Simulation summary

Compound  Space group  Case  Method  Remark  Result
gas-phase dissociative ionization e⁻ + SiCl3(NEtMe) → SiCl3 + NEtMe⁺ (rearranged) + 2 e⁻  -  -  ωB97M-V//ωB97X-D3(BJ)  not checked against measurements  thermochemical threshold energy at 0 K 9.39 eV
gas-phase reaction Co(acac)3 + H2 → CoH(acac)2 + Hacac  -  acac: acetylacetonato  ωB97M(2)//PBE0-D3(BJ)  not checked against measurements; oxidative addition wasn't searched  activation enthalpy at 298 K (one step, from separated reactants) 185.4 kJ/mol
amorphous InGaZnO_x (In/Ga/Zn molar ratio 3/2/1)  -  In atom (neighbours O at 2.08, 2.16, 2.20, 2.25, 2.26 and 2.30 Å; nearest metal In at 3.09 Å; 4.39 Å from the defect) at an O vacancy holding two H (charge +1; as H2; the missing O was bonded to 2 In, 1 Ga and 1 Zn; nearest metals Ga at 2.0 Å, Zn at 2.6 Å, In at 2.8 Å, In at 3.1 Å and In at 3.6 Å)  HSE06 on r²SCAN geometries  a learned potential made the glass; it may ionize in a larger cell; this form is never the stable one in HSE06  net s spin on the atom (in its PAW sphere) 0.002 electrons; net p spin on the atom (in its PAW sphere) 0.001 electrons; net d spin on the atom (in its PAW sphere) 0.001 electrons
iPrOH adsorbed on diamond(100)-(2×1), with one H on each dimer atom  -  coverage 0.99 per nm², intact  rev-vdW-DF2//r²SCAN+rVV10  not checked against measurements  adsorption energy (negative if bound) -0.26 eV
the reaction P2* → 2 P* on Al-terminated Al3Ti(110)  -  -  r²SCAN+rVV10//rev-vdW-DF2  the same calculation in rev-vdW-DF2 missed its lab check  activation barrier from the adsorbed reactant 0.45 eV
(2×2)-O_fcc/Ir(111) at θ_O = 0.25  -  Si atom (bonded to 3 Cl and Si; one of 2 alike) of intact adsorbed Si2Cl6, coverage 0.98 per nm²  r²SCAN+rVV10  at best metastable, as a reacted form is lower  shortest bond length Si-Cl 2.03 Å; longest bond length Si-Cl 2.04 Å; bond length Si-Si 2.37 Å; height above the adsorbate-free surface's top heavy atom 3.0 Å
diamond cubic Si  #227  Co_Si center, charge +1, no free-carrier scattering, 1e20 defects/cm³  PBEsol (partly with r²SCAN force constants) + T-matrix and Boltzmann transport  the same calculation in r2SCAN missed its lab check on dopants that give free carriers; from a small supercell, whose images affect the defect strongly; sensitive to a small gap between the defect's levels  mean phonon-defect scattering rate from the force-constant change alone (1 THz) 0.19 ns⁻¹; mean phonon-defect scattering rate from the force-constant change alone (1.5 THz) 1.0 ns⁻¹; mean phonon-defect scattering rate from the force-constant change alone (2 THz) 3.3 ns⁻¹; mean phonon-defect scattering rate from the force-constant change alone (3 THz) 48 ns⁻¹; mean phonon-defect scattering rate from the force-constant change alone (4 THz) 92 ns⁻¹; mean phonon-defect scattering rate from the force-constant change alone (6 THz) 97 ns⁻¹
aqueous C2H6O2  -  singlet, protonated at alcohol O ×2; ligand, in any protonation state: ethylene glycol  ωB97M-V/SMD//B3LYP-D4 with no outer waters  -  intrinsic atomic orbital charge on the most negative donor atom -0.66 e; intrinsic atomic orbital charge on the most positive H 0.400 e
rutile-phase TiO2 with 1 substitutional Zr on the Ti sublattice per 8-formula-unit supercell  -  (110) film at +2% biaxial strain, space group Cm, the ideal rutile cell's axes a ≤ b  GGA-PBEsol  the same calculation in PBEsol on the r2SCAN+rVV10 structure missed its lab check; for one orientation of the dopants  optical permittivity along a 6.42; optical permittivity along b 6.42; optical permittivity along c 7.73
the gas-phase reaction Hhfac → CF3CCC(CF3)O + H2O  -  Hhfac: hexafluoroacetylacetone (enol), hfac: hexafluoroacetylacetonate  ωB97M(2)//PBE0-D3(BJ)  not checked against measurements  reaction enthalpy at 298 K 198.7 kJ/mol
gas-phase dissociation Mn(MeCp)(CO)2 → Mn(CO)2 + MeCp  -  -  B2GP-PLYP-D3(BJ)//ωB97X-D3(BJ)  not checked against measurements; a ground state's spin is unsure; spin-contaminated  bond dissociation energy at 0 K 3.80 eV
acid dissociation [Ru(H2PO4)(H2O)5]²⁺ ⇌ [Ru(HPO4)(H2O)5]⁺ + H⁺ in water  -  ligand, in any protonation state: phosphate  PBE0-D3(BJ)/SMD//B3LYP-D4 with 12 explicit outer waters  the same calculation in ωB97M-V/SMD missed its lab check; the method's mean absolute error on like measurements is 2.2 log units  pKa at 25 °C -0.3
TiOsGe  Ima2  r2SCAN structure, axes c < a < b  HSE06 + Boltzmann transport with a constant mean free path  not checked against measurements  transverse orbital magnetoresistance Δρ/ρ (averaged over three axes, with field times mean free path at 100 T nm) 1.7 %; transverse orbital magnetoresistance Δρ/ρ (averaged over three axes, with field times mean free path at 1000 T nm) 59 %; longitudinal orbital magnetoresistance Δρ/ρ (averaged over three axes, with field times mean free path at 100 T nm) 0.43 %; longitudinal orbital magnetoresistance Δρ/ρ (averaged over three axes, with field times mean free path at 1000 T nm) 8.5 %
Ru  Fm-3m  slip by 1/2[1-10] on (111)  LDA on r²SCAN geometries  not checked against measurements  unstable stacking fault energy (relaxed only along the normal) 1321 mJ/m²
cubic Rh  #225  freestanding NW (wire axis ∥ [110], D = 0.63 nm), 6 atoms per repeat, 300 K, current along the wire  r2SCAN meta-GGA  not checked against measurements; magnetic here, unlike the bulk, perhaps spuriously; functionals differ widely on its moments; a lower magnetic state may have been missed  ballistic conductance (Fermi level shifted by -0.2 eV) 7.04 G₀; ballistic conductance (Fermi level shifted by -0.1 eV) 5.96 G₀; ballistic conductance (Fermi level shifted by +0.1 eV) 5.44 G₀; ballistic conductance (Fermi level shifted by +0.2 eV) 5.12 G₀
first transition state in the aqueous cleavage of the Si-F bond of Si(OSiH3)2(OH)-F (a cluster model of fluorinated SiO2) by acid hydrolysis with H3O⁺  -  3 further explicit waters, etchant at 1 mol/L, associative path; at this point: Si-O forms  B3LYP-D4/C-PCM  -  Si-F distance (bond to the leaving group) 1.648 Å; magnitude of the imaginary frequency 150 cm-1; Si-O distance (forming bond) 2.337 Å; angle between the forming bond and the bond to the leaving group 178 degrees
Si(110)–SiO2 interface  -  Si atom (bonded to 4 Si at 2.35 to 2.44 Å; 1.4 Å from the defect's centre; 0.8 Å into the Si from the interface) at an O vacancy (charge 0; 0.2 Å into the amorphous SiO2 from the interface) in a stack  PBEsol ΔSCF on HSE06 geometries  atoms' shifts narrowly missed their lab check; one small model of the interface; the frozen core made Si's shifts 12% too large in test molecules  core-level Si 2p binding-energy shift (relative to the same atom without the defect) -0.67 eV; initial-state part of the Si 2p shift (relative to the same atom without the defect) -0.41 eV; final-state (screening) part of the Si 2p shift (relative to the same atom without the defect) -0.26 eV
oxygen vacancy in TiN(001)/monoclinic HfO2(010)/TiN(001) capacitor stack with 3.7 nm⁻² of additional oxygen  -  9.6 Å from the electrode's outer plane at interface 2, in the monoclinic HfO2, at a site bonded to 4 Hf, 9.4×10¹³ per cm²  r2SCAN meta-GGA  one site in one model; includes a wider rearrangement of the stack; not checked against measurements  formation energy at the electrode's Fermi level (against O2 molecules) 6.69 eV; scavenging energy to move this site's O into the electrode (negative if favourable) (on an inner site of the electrode's N, which is pushed towards the interface or into it) 7.62 eV; scavenging energy to move this site's O into the electrode (negative if favourable) (in a vacancy of N that the electrode already has) 2.35 eV; energy to move this site's O to the nearer interface (negative if favourable) 4.34 eV
gaseous SiH2(C2H4)  -  name: (ethylene)dihydridosilicon  B2GP-PLYP-D3(BJ)//ωB97X-D3(BJ)  not checked against measurements  vertical ionization energy 9.21 eV; adiabatic ionization energy 8.34 eV
clean TiN(100) surface  -  reaction SiPh(OMe)3 → SiPh(OMe)2* + OMe* (SiPh(OMe)3 = trimethoxy(phenyl)silane), 1.16 nm² cell  rev-vdW-DF2//r²SCAN+rVV10  not checked against measurements  reaction energy (from the separated reactants to the adsorbed products) -1.55 eV
fluorinated wurtzite ZnO (10-10) surface with an F coverage of 11.9 nm⁻²  -  reaction Zn* + 2 F* + 2 H(Me2amd)(g) → Zn vacancy + Zn(Me2amd)2(g) + 2 HF(g) (Me2amd = N,N'-dimethylacetamidinate) at a top Zn atom (originally bonded to 4 F and 1 O), 1.34 nm² cell  HSE06-D3(BJ)//r²SCAN+rVV10  r2SCAN+rVV10 missed its lab check on which materials etch; the surface is metastable, as it has a lower form  overall reaction energy per atom removed 2.45 eV
amorphous In-Ga-Zn oxide (In:Ga:Zn = 1:4:1)  -  O atom (bonded to 3 Ga and 1 Zn; to 1 In and 2 Ga without the defect; 3.34 Å from the defect) at an O vacancy holding one H (charge -1; as H on metal; the missing O was bonded to 3 Ga; nearest metals Ga at 1.8 Å, Ga at 2.0 Å, Ga at 2.3 Å, In at 2.8 Å and Ga at 2.9 Å)  HSE06 on r²SCAN geometries  such values missed their lab check; a learned potential made the glass; metals trap two of the electrons, and in HSE06 such forms are almost never as stable as charge +1; includes a lasting rearrangement of the glass  quadrupole coupling C_Q of ¹⁷O -3.64 MHz
gas-phase dissociation VCp → V + Cp  -  -  r²SCAN-D4//ωB97X-D3(BJ)  not checked against measurements; a ground state's spin is unsure  bond dissociation energy at 0 K 4.01 eV
Pt2Si3  P63/mmc  -  rev-vdW-DF2  has imaginary modes  harmonic enthalpy of formation at 298 K -0.483 eV/atom